Calculations on Co3NiSi8 (Pm-3m) with GGA-PBE (remark: doubtful) yield an alloy formation enthalpy from the Fm-3m parent compounds CoSi<sub>2</sub> and NiSi<sub>2</sub> of -21.65 meV/atom.